At the PBEsol level, a rutile TiO2 supercell (8 formula units) with 1 Sc and 1 Sb substituting for Ti atoms (lowest arrangement found, stress-free, space group C2/m) (remark: not checked against measurements) shows a minimum Γ-point optical phonon wavenumber (24-atom cell, without LO/TO splitting) of 67 cm-1 and an ω_max(Γ) (optical modes, 24-atom cell, no LO-TO splitting) of 800 cm-1. At the PBEsol level, rs-MgO (16-f.u. supercell, 2 Mg replaced with Be) (one quasi-random cell, (111) film clamped to the lattice of VN, space group P1) (remark: not checked against measurements) shows a minimum Γ-point optical phonon wavenumber (32-atom cell, without LO/TO splitting) of 194 cm-1 and an ω_max(Γ) (optical modes, 32-atom cell, no LO-TO splitting) of 798 cm-1.